DFT results

| crystal | space group | system | theory | remark | result | measured |
|---|---|---|---|---|---|---|
| bismuth iron aluminum oxide Bi2FeAlO6 | R3 | Pb_Bi center (site 2 of 2), 1-in-8 replacement | r2SCAN | not the ground state | lattice constant a 5.472 Å; lattice constant c 13.61 Å; mean distance from the doped site to its 6 nearest neighbours 2.556 Å; change in volume per atom -0.600 % | - |
| Fe3Al2Si3 | P-1 | Ga substituting for Si (11-fold site), 1 in 12 | PBEsol | - | lattice constant a 4.594 Å; lattice constant b 6.247 Å; lattice constant c 7.400 Å; mean distance from the doped site to its 11 nearest neighbours 2.560 Å; change in volume per atom 0.747 % | - |
| γ-iron(II) orthosilicate | Fd-3m | Ge_Si center, 1-in-4 replacement | PBE | - | lattice constant a 8.301 Å; mean distance from the doped site to its 4 nearest neighbours 1.800 Å; change in volume per atom 1.755 % | - |
| TiO2 | I-42d | - | PBEsol | - | lattice constant a 5.900 Å; lattice constant c 8.344 Å; density 1.826 g/cm³; mean distance to the nearest neighbour 1.806 Å; mean distance from Ti to its 4 nearest neighbours 1.806 Å | TiO2 (phase not stated): density 4170 kg/m³ (rhombic form) |
| niobium tantalum silicide NbTa3Si4 | Pmm2 | - | PBE | - | lattice constant a 3.247 Å; lattice constant b 7.992 Å; lattice constant c 4.963 Å; density 9.644 g/cm³; mean distance to the nearest neighbour 2.666 Å; mean distance from Nb to its 12 nearest neighbours 2.863 Å | - |
| Cr3Si | Pm-3n | - | PBE | - | lattice constant a 4.511 Å; density 6.661 g/cm³; mean distance to the nearest neighbour 2.322 Å; mean distance from Cr to its 14 nearest neighbours 2.621 Å | a = 4.56 Å (cubic), density 6.429 g/cm³ (X-ray) |
| BiRuO3 | R3c | Mg substituting for Bi, 1 in 6 | PBE | - | lattice constant a 5.670 Å; lattice constant c 13.22 Å; mean distance from the doped site to its 6 nearest neighbours 2.214 Å; change in volume per atom -0.691 % | - |
| Al6AsP2Sb3 | Cm | Sn_As center, 1-in-4 replacement | PBE | - | lattice constant a 7.245 Å; lattice constant b 12.46 Å; lattice constant c 7.313 Å; mean distance from the doped site to its 4 nearest neighbours 2.641 Å; change in volume per atom 0.834 % | - |
| tantalum(V) oxide | Cmmm | - | PBEsol | - | lattice constant a 3.849 Å; lattice constant b 13.01 Å; lattice constant c 3.868 Å; density 7.575 g/cm³; mean distance to the nearest neighbour 1.937 Å; shortest distance between two atoms 1.904 Å | Ta2O5 (rhombic): density 8.2 g/cm³ |
| ZnSnO3 | C2/m | - | PBE | - | lattice constant a 12.43 Å; lattice constant b 3.259 Å; lattice constant c 6.886 Å; density 5.803 g/cm³; mean distance to the nearest neighbour 1.999 Å; β of the conventional cell 107.7 ° | - |
| LiSbSe2 | P2_1/m | Ge_Sb center, doped with 12.5% germanium | PBE | - | lattice constant a 5.672 Å; lattice constant b 5.672 Å; lattice constant c 5.971 Å; mean distance from the doped site to its 4 nearest neighbours 2.718 Å; change in volume per atom -2.970 % | - |
| Zr2CN | P-6m2 | - | PBEsol | - | lattice constant a 3.214 Å; lattice constant c 10.98 Å | - |
| gallium aluminum phosphide GaAlP2 | P3m1 | - | r2SCAN | - | lattice constant a 3.851 Å; lattice constant c 12.69 Å; density 3.234 g/cm³; mean distance to the nearest neighbour 2.362 Å; shortest distance between two atoms 2.361 Å | - |
| Na3AgIn2 | Fd-3m | Mg substituting for Ag, 1 in 4 | r2SCAN | - | lattice constant a 13.74 Å; mean distance from the doped site to its 6 nearest neighbours 3.014 Å; change in volume per atom 2.261 % | - |
| osmium diselenide | - | slab model of the (001) surface, thickness ≈ 9 Å | PBEsol | - | lattice constant a 5.931 Å; lattice constant b 5.931 Å; mean distance to the nearest neighbour 2.392 Å; height between the outermost atoms 7.369 Å | - |
| V2Mo8Ge3Si3 | C2 | - | r2SCAN | - | lattice constant a 10.84 Å; lattice constant b 9.720 Å; lattice constant c 4.844 Å; density 8.513 g/cm³; mean distance to the nearest neighbour 2.522 Å; β of the conventional cell 116.5 ° | - |
| intermetallic GaAl | C2/m | - | PBEsol | - | lattice constant a 9.694 Å; lattice constant b 2.939 Å; lattice constant c 4.858 Å; density 4.739 g/cm³; mean distance to the nearest neighbour 2.832 Å; β of the conventional cell 101.7 ° | - |
| SnSiC2 | P3m1 | Ga_Si center (site 4 of 4), doped with 8.33% gallium | PBE | - | lattice constant a 3.354 Å; lattice constant c 22.14 Å; mean distance from the doped site to its 4 nearest neighbours 2.129 Å; change in volume per atom 0.782 % | - |
| Ti2CN | R-3m | Pb_Ti center (next to 6 C), doped with 6.25% lead | PBEsol | - | lattice constant a 3.034 Å; lattice constant c 29.84 Å; mean distance from the doped site to its 6 nearest neighbours 2.281 Å; change in volume per atom 3.155 % | - |
| SiGe5N8 | Cc | - | PBEsol | - | lattice constant a 8.162 Å; lattice constant b 14.06 Å; lattice constant c 5.899 Å | - |
| intermetallic Co4Al3Fe | Im-3m | Mo_Fe center, 1-in-4 replacement | PBE | - | lattice constant a 5.729 Å; mean distance from the doped site to its 8 nearest neighbours 2.489 Å; change in volume per atom 1.589 % | - |
| rubidium lithium selenide RbLiSe | P4/nmm | - | r2SCAN | - | lattice constant a 4.607 Å; lattice constant c 7.495 Å | - |
| WGeSi | I4mm | - | PBE | - | lattice constant a 3.284 Å; lattice constant c 8.075 Å; density 10.85 g/cm³; mean distance to the nearest neighbour 2.646 Å; shortest distance between two atoms 2.644 Å | - |
| potassium strontium antimonide K5Sr2Sb3 | Fmmm | Ba_K center (12-fold site), 1-in-15 replacement | PBE | - | lattice constant a 8.105 Å; lattice constant b 8.097 Å; lattice constant c 26.39 Å; mean distance from the doped site to its 12 nearest neighbours 3.936 Å; change in volume per atom 1.258 % | - |